Computed values

Crystal	System	Theory	Remark	Result
*AlH<sub>2</sub>(CH<sub>2</sub>CHCH<sub>2</sub>) → *AlH<sub>2</sub> + *CH<sub>2</sub>CHCH<sub>2</sub> on the Al-terminated (100) facet of NiAl	-	rev-vdW-DF2	the saddle has no imaginary mode on a rigid slab; the barrier may be too low, as DFT didn't follow the whole path	Al-C separation at the saddle point for the dissociating bond 2.54 angstrom; q<sub>ads</sub>(TS), net Bader charge -2.38 e; ZPE correction to E<sub>a</sub>,fwd -0.04 eV
the reaction AlH(CH3)* → AlH* + CH3* on Al-terminated Ni2Al3(10-11)	-	rev-vdW-DF2	-	Al-C separation at the saddle point for the dissociating bond 2.46 angstrom; modulus of the imaginary harmonic frequency of the transition structure on a rigid slab 26 cm-1; q<sub>ads</sub>(TS), net Bader charge -0.61 e; ZPE correction to E<sub>a</sub>,fwd -0.03 eV
reaction Al(CH3)2Cl* → Al(CH3)Cl* + CH3* on Al-terminated RuAl(100) precovered with 2.5 (EtCp) per nm²	slab cell with a surface area of 1.61 nm²	rev-vdW-DF2	the barrier may be too high, as the path starts above the reactants' lowest state; the saddle has no imaginary mode on a rigid slab; the layer rearranges into a higher form than its reference, and a lower one may exist; the search may have missed a lower arrangement of the layer	Al-C separation at the saddle point for the dissociating bond 2.83 angstrom; q<sub>ads</sub>(TS), net Bader charge -0.38 e; ZPE correction to E<sub>a</sub>,fwd -0.01 eV